DFT results

WSTe (R3m), at 2 GPa
functional: PBE+D3(BJ)
mh* (harmonic average over directions): 0.728 m_0

alpha-SnCN₂H₅I₃ (Amm2)
functional: PBEsol+D3(BJ)
mh* (harmonic average over directions): 0.097 m_0

sodium indium oxide NaInO₂ (R3̄m), +2% uniaxial strain along [11-20]
functional: PBEsol
remark: doubtful
mh* (harmonic average over directions): 1.585 m_0

mercury chloride HgCl (I4/mmm), +2% biaxial strain in the (100) plane, other dimensions held
functional: rev-vdW-DF2
remark: doubtful
mh* (harmonic average over directions): 1.196 m_0

ZrHfSrBaO₆ (Pmmm)
functional: PBE
remark: doubtful
mh* (harmonic average over directions): 1.253 m_0

magnesium tin zirconium oxide Mg₃SnZr₂O₉ (Cmmm), at 12 GPa
functional: PBEsol
remark: doubtful
mh* (harmonic average over directions): 1.423 m_0

Be₂RbBO₃F₂ (R32), -3% uniaxial strain along [0001], other dimensions held
functional: mBJ
mh* (harmonic average over directions): 3.606 m_0

MgCdSSe (P3m1)
functional: rSCAN
mh* (harmonic average over directions): 0.483 m_0

CaC2-type BaO₂
functional: PBEsol
mh* (harmonic average over directions): 2.833 m_0

Ge2CO6 (C222), at 2.5 GPa
functional: AM05
remark: doubtful
mh* (harmonic average over directions): 2.886 m_0

SiGe (R3m)
functional: PBEsol
mh* (harmonic average over directions): 0.130 m_0

GeSi₅ (Pmma), at 1.5 GPa
functional: GFN1-xTB (tight binding)
mh* (harmonic average over directions): 0.272 m_0

lanthanum lutetium aluminum oxide LaLuAl₂O₆ (Imm2)
functional: PBE
remark: doubtful
mh* (harmonic average over directions): 1.020 m_0

cadmium zinc telluride Cd₅ZnTe₆ (P3m1), +1.5% biaxial strain in the (11-20) plane
functional: LDA
mh* (harmonic average over directions): 0.145 m_0
average in-plane stress (tensile positive): 1.104 GPa

CSi₉ (I4̄)
functional: GFN1-xTB (tight binding)
mh* (harmonic average over directions): 0.544 m_0
Hill shear modulus: 54.56 GPa
Young's modulus (Voigt–Reuss–Hill average): 139.4 GPa
elastic modulus C11: 165.4 GPa
elastic modulus C12: 66.95 GPa

lanthanum aluminum lutetium oxide La₂AlLuO₆ (Pm)
functional: r2SCAN
remark: doubtful
mh* (harmonic average over directions): 2.671 m_0

sodium tantalum niobium oxide Na₂TaNbO₆ (R3), +1% biaxial strain in the (0001) plane
functional: PBE
remark: doubtful
mh* (harmonic average over directions): 3.006 m_0

strontium arsenide Sr₃As₄ (Fdd2), on the lattice of Sr3P4
functional: r2SCAN
mh* (harmonic average over directions): 0.818 m_0

indium gallium aluminum oxide InGaAl₂O₆ (R3), +1.5% biaxial strain in the (0001) plane
functional: PBEsol
mh* (harmonic average over directions): 1.998 m_0
strain energy Es: 5.894 meV/atom
average in-plane stress (tensile positive): 6.618 GPa

tin hafnium oxide SnHfO₃ (R3̄), +3% biaxial strain in the (0001) plane
functional: rev-vdW-DF2
mh* (harmonic average over directions): 0.661 m_0
strain energy Es: 18.16 meV/atom
average in-plane stress (tensile positive): 5.609 GPa

Ga₄In₄S₃Se₅ (P3m1)
functional: RPBE+D3
mh* (harmonic average over directions): 0.279 m_0

cubic perovskite ZnKF₃, -2% uniaxial strain along [001]
functional: rSCAN
remark: doubtful
mh* (harmonic average over directions): 1.114 m_0

In2SeS (P-6m2)
functional: PBE+D3(BJ)
mh* (harmonic average over directions): 0.179 m_0
Hill shear modulus: 15.08 GPa
Young's modulus (Voigt–Reuss–Hill average): 38.44 GPa
elastic modulus C11: 68.02 GPa
elastic modulus C12: 22.92 GPa

antifluorite K₂Se
functional: r2SCAN
remark: doubtful
mh* (harmonic average over directions): 8.359 m_0